DFT results

GAM predicts that a (10-11)-oriented rhombohedral SnLiAs surface (space group No. 166) (3.6 Å slab) has an ionisation energy of 3.71 eV.
r2SCAN meta-GGA predicts that a (110)-oriented monoclinic HgPb2O2Cl2 surface (space group No. 12) (7.3 Å slab) has an ionisation energy of 7.00 eV.
r2SCAN meta-GGA gives Pb substituting for Tl in a sheet of TlCaI3 (1 out of 6) an ionisation energy of 4.21 eV.
HISS gives the (10-11) surface of Na2ThAs2 (space group P-3m1) (6.9 Å film) an ionisation energy of 3.42 eV.
r2SCAN meta-GGA gives a (100)-oriented tetragonal TlAuS2 surface (space group No. 127) (14.8 Å slab) an ionisation energy of 5.30 eV.
GGA-PBEsol gives the (110) surface of HgSb2 (space group I41/amd) (8.2 Å film) an ionisation energy of 4.22 eV.
DFT-LDA gives a (11-20)-oriented rhombohedral ordered Sc0.4In0.6N surface (space group No. 160) (7.0 Å slab) an ionisation energy of 4.82 eV.
r2SCAN meta-GGA gives a (110)-oriented fluorite neptunia surface (5.6 Å slab) an ionisation energy of 2.72 eV.
DFT-LDA gives a nanosheet of Sn2HfS6 an ionisation energy of 7.04 eV.
r2SCAN meta-GGA gives a (11-20)-oriented trigonal Al2In2P3As surface (space group No. 156) (6.1 Å slab) an ionisation energy of 5.76 eV.
WC predicts that a (010)-oriented orthorhombic ZrCa2O4 surface (space group No. 55) (19.6 Å slab) has an ionisation energy of 4.57 eV.
r2SCAN+D3(BJ) predicts that the (010) surface of YHOSe (space group P21/m) (5.9 Å film) has an ionisation energy of 4.95 eV.